A (100) slab of orthorhombic LiAgF₂ [Pmn2₁, no. 31] (7.8-Å-thick slab) was studied in GGA-PBE, where its electron affinity equals 4.68 eV.
The (11-20) surface of GeSiCSn [R3m] (3.8 Å film) was studied in GGA-PBE, where its electron affinity equals 4.02 eV.
Within GGA-PBEsol, a (101̄0) slab of trigonal NaLi₂H₃ [P3̄m1, no. 164] (13.1-Å-thick slab) is found to have an electron affinity of 1.31 eV.
A (112̄0) slab of rhombohedral BeTiCTe [R3m, no. 160] (6.7-Å-thick slab) was studied in GGA-PBE (remark: doubtful: the cells may differ in a second way, such as a distortion that only some of them made, so their differences needn't come from the stated change), where its electron affinity equals 3.79 eV.